Calculated properties

*CHNH → *HCN + *H on the Ni/Si-terminated NiSi(111) facet by rev-vdW-DF2 → N-H bond length in the transition state (breaking bond) 1.45 Å, TS imaginary mode frequency with a frozen slab (absolute value) 1042 cm⁻¹, net adsorbate charge at the transition state from Bader analysis -1.34 e, zero-point vibrational energy correction to the forward reaction barrier -0.23 eV
the gas-phase oxidative addition Co(CO)2(NO) + CH3OH → CoH(CH3O)(CO)2(NO) by ωB97X-D3(BJ) (remark: spin-contaminated; a species has a lower, rearranged form; the path may end in a higher isomer of the product) → Δ_rS(298 K, 1 bar) -154.6 J/(mol K), ΔZPE of reaction -6.9 kJ mol⁻¹
gaseous Mo(C4H6), name: (butadiene)molybdenum by ωB97M-V//ωB97X-D3(BJ) (remark: the singlet is spin-contaminated, so the true gap is probably about twice this; a ground state's spin is unsure) → triplet-to-singlet electronic energy change 0.26 eV
AlN, H(i), in its lowest form at each charge by hybrid DFT (HSE06) (remark: not checked against measurements) → ΔE^f (q = -1, E_F = E_v, hydrostatic, ΔV/V_0 = -1.5%) 78 meV, ΔE^f (q = -1, E_F = E_v, hydrostatic, ΔV/V_0 = +1.5%) -78 meV, formation energy at -2% (001) biaxial strain relative to the unstrained crystal, charge state -1, Fermi level at the valence band maximum 210 meV, formation energy at +2% (001) biaxial strain relative to the unstrained crystal, charge state -1, Fermi level at the valence band maximum -244 meV, formation energy relative to the unstrained crystal at -1% strain under [100] uniaxial stress, charge -1, Fermi energy at the valence band edge 45 meV, formation energy relative to the unstrained crystal at +1% strain under [100] uniaxial stress, charge -1, Fermi energy at the valence band edge -44 meV